compound & symmetry & case & method & remark & result \\
\hline
MgWRh2 & P4/mmm, No. 123 & (110) surface plane, thickness t = 8.1 Å & LDA & - & mean density of states in a window of roughly ±0.2 eV centred on E_F 0.732 states/eV per atom \\
TiV2C2 & - & (11-20) film, about 7 Å thick (on the ordered crystal's own axes), with Cr for the outermost Ti & r2SCAN & - & mean density of states in a window of roughly ±0.2 eV centred on E_F 0.525 states/eV per atom; spin polarisation of the electronic states near the Fermi level 5.17 %; largest atomic spin magnetic moment 2.162 μ_B \\
Ga6Sn & P4/nbm, No. 125 & (101) surface plane, thickness t = 9.4 Å & PBEsol & - & mean density of states in a window of roughly ±0.2 eV centred on E_F 0.410 states/eV per atom \\
GaAl3N3Sb & P3m1, No. 156 & isolated sheet, layer number N = 1 & rVV10 & doubtful & mean density of states in a window of roughly ±0.2 eV centred on E_F 0.218 states/eV per atom \\
ThPt2 & I4/mmm & (100) surface, 4.1 Å film & PBEsol & doubtful & mean density of states in a window of roughly ±0.2 eV centred on E_F 0.435 states/eV per atom \\
SrTl3 & Pm-3m, No. 221 & (111) surface plane, thickness t = 8.4 Å & vdW-DF3-opt1 & - & mean density of states in a window of roughly ±0.2 eV centred on E_F 0.827 states/eV per atom \\
WRu2Si & - & (110) film, about 8 Å thick (on the ordered crystal's own axes) & r2SCAN & - & mean density of states in a window of roughly ±0.2 eV centred on E_F 0.692 states/eV per atom \\
Ni3Sn & I4/mmm & (100) surface, 7.5 Å film & r²SCAN+rVV10 & - & mean density of states in a window of roughly ±0.2 eV centred on E_F 1.156 states/eV per atom \\
ScHfAu4 & P4/mmm, No. 123 & (110) surface plane, thickness t = 9.9 Å & r2SCAN & doubtful: the k-mesh, or the interpolation on it, may be too coarse & mean density of states in a window of roughly ±0.2 eV centred on E_F 0.542 states/eV per atom \\
La3Au2Si4 & C2/m, No. 12 & - & HSE12 & - & mean density of states in a window of roughly ±0.2 eV centred on E_F 0.345 states/eV per atom \\
CaCu2As2 & P-3m1, No. 164 & (11-20) surface plane, thickness t = 8.0 Å & r2SCAN & - & mean density of states in a window of roughly ±0.2 eV centred on E_F 0.577 states/eV per atom \\
W2MoCrN4 & P-6m2, No. 187 & (11-20) surface plane, thickness t = 4.2 Å & WC & - & mean density of states in a window of roughly ±0.2 eV centred on E_F 0.413 states/eV per atom \\